L12 Ag3In, -1% [111] uniaxial strain
functional: DFT (PBEsol)
DOS near EF (about ±0.2 eV): 0.295 states/eV per atom
mean Fermi speed: 12.21 10⁵ m/s

KNa2LaI6 (R3, #146)
functional: DFT (r2SCAN)
unit cell dimension a: 8.198 Å
unit-cell edge length c: 22.48 Å
crystal density: 3.751 g/cm3
nearest-neighbor distance averaged over all atoms: 3.216 Å